DFT results

a-Si3N4 slab terminated by NH2 (4.3 nm⁻²) and NH (4.3 nm⁻²), reaction NMe3 → C3H9N* (in which the surface's N-Si bond parts; NMe3 = trimethylamine), 1.16 nm² surface unit cell, gas-phase pressure of 10 Pa by transition-state theory on r²SCAN+rVV10 (remark: this method missed its lab check on sticking probabilities; its edge-sharing tetrahedra may be unusually reactive; one patch of a glass that a learned potential made; the slab has a lower form) => Arrhenius activation energy referenced to the adsorbed state at 250 °C 1.27 eV, log10(ν / s⁻¹) of the reaction out of the adsorbed state at 250 °C 11.2, log10 of the rate constant from the adsorbed state in s⁻¹ at 250 °C -1.0, log10 of the forward turnover frequency in s⁻¹ at 250 °C, neglecting the reverse reaction -8.0
amorphous In-Ga-Zn oxide (In:Ga:Zn = 1:1:2), O atom (bonded to 2 In and 2 Zn; 2.94 Å from the defect) at an O vacancy holding two H (charge 0; as two H on metals; the missing O was bonded to 1 In, 1 Ga and 2 Zn; nearest metals In at 1.9 Å, Zn at 2.4 Å, Zn at 2.4 Å, Ga at 2.7 Å and Zn at 3.4 Å) by LAK on r²SCAN geometries (remark: such values missed their lab check; a learned potential made the glass; includes a lasting rearrangement of the glass; the sign means little, as η is near 1) => oxygen-17 quadrupolar coupling C_Q 1.16 MHz
CH3CCC(CH3)O adsorbed on the Al/Ni-terminated NiAl(110) surface by rev-vdW-DF2 (remark: this method missed its lab check on binding energies) => harmonic-oscillator adsorption free energy at 10 Pa, 200 °C -1.13 eV, harmonic-oscillator adsorption free energy at 10 Pa, 300 °C -0.82 eV, harmonic-oscillator adsorption free energy at 10 Pa, 400 °C -0.50 eV
gas-phase reaction MoCl5 + cyclo[OSiH2OSiH2OSiH2] → Mo(OSiH2OSiH2OSiH2Cl)Cl4, second reactant: a molecular model of a siloxane ring of three Si; surface modeled: silica by transition-state theory with Eckart tunneling on PW6B95-D3(BJ)//ωB97X-D3(BJ) (remark: not checked against measurements) => log10 k_HPL at 100 °C (k in cm³/molecule/s) -22.0, log10 k_HPL at 200 °C (k in cm³/molecule/s) -20.6, log10 k_HPL at 300 °C (k in cm³/molecule/s) -19.7, log10 k_HPL at 400 °C (k in cm³/molecule/s) -19.0
hydroxylated (-111) face of monoclinic-phase HfO2 bearing 2.3 terminal and 2.3 bridging OH groups per square nanometer, N atom (bonded to 3 F, and to Hf of the surface) of intact adsorbed NF3, adsorbed at an areal density of 0.76/nm² by PBEsol ΔSCF on r²SCAN+rVV10 geometries (remark: not checked against measurements; at best metastable, as a reacted form is lower; less sure, as electrons probably drifted into a level that the hole pulls down) => XPS chemical shift of N 1s vs. N bonded to 3 F in NF3(g) -1.89 eV
adsorbate-free Ir (111) facet, surface Ir atom (bonded to 9 Ir, and to C of the adsorbate; 0.2 Å above the adsorbate-free surface's top heavy atom) beside reacted HCHO (split into CHO (on Ir) and H (on Ir)), adsorbed at an areal density of 0.98/nm² by r²SCAN+rVV10 (remark: other products may be lower) => shortest Ir–Ir bond 2.72 Å, maximum Ir–Ir bond length 2.81 Å, Ir–C(ads) bond length 1.95 Å
gas-phase SiH2Cl2 activation by Ru(CO)3 through oxidative addition to yield Ru(SiH2Cl)Cl(CO)3 by r²SCAN-D4//ωB97X-D3(BJ) (remark: the same calculation in ωB97M-V missed its lab check on transition metals' reaction enthalpies) => ΔH of reaction at 298 K -172.1 kJ mol⁻¹
the gas-phase dissociation HfF → Hf + F by PBE0-D3(BJ)//ωB97X-D3(BJ) (remark: not checked against measurements; an atom's spin-orbit lowering may be too small) => BDE(0 K) 6.75 eV